Within BEEF-vdW, RuCoNi2Si8 in R-3m, No. 166 (at 6 GPa) is found to have an electronic density of states near the Fermi level (within about 0.4 eV) of 0.269 states/eV per atom. TaNb3W2Mo6 in Immm, No. 71 (at 3 GPa) was studied in r2SCAN, where its electronic density of states near the Fermi level (within about 0.4 eV) equals 0.484 states/eV per atom. Within v2-sregTM, As8Te3 in R-3m, No. 166 (at 1 GPa) (remark: doubtful: the k-mesh, or the interpolation on it, may be too coarse) is found to have an electronic density of states near the Fermi level (within about 0.4 eV) of 0.205 states/eV per atom. BaPb2Ag3O6 in C2/m, No. 12 was studied in r2SCAN, where its electronic density of states near the Fermi level (within about 0.4 eV) equals 0.231 states/eV per atom. Within r2SCAN, CuMoSe4 in P-1, No. 2 (P-1 order with 67% unlike pairs) (remark: doubtful: a label or description may not fit the structure that was computed) is found to have an electronic density of states near the Fermi level (within about 0.4 eV) of 0.549 states/eV per atom and a relative energy vs. the P-1 ordering with 0% heteroatomic pairs of 34.51 meV atom⁻¹. InAl7N2Sb6 in Pmm2 (on the lattice of InAl7N2As6) was studied in LDA, where its electronic density of states near the Fermi level (within about 0.4 eV) equals 0.414 states/eV per atom. SrAl6Zn4 in P-6m2, No. 187 was studied in PBEsol (remark: doubtful), where its electronic density of states near the Fermi level (within about 0.4 eV) equals 0.369 states/eV per atom. Within PBEsol, Ni7Zn3 in C2/m, No. 12 (no spin) is found to have an electronic density of states near the Fermi level (within about 0.4 eV) of 1.185 states/eV per atom and an energy with respect to the ferromagnetically initialized state of 5.12 meV per Ni atom.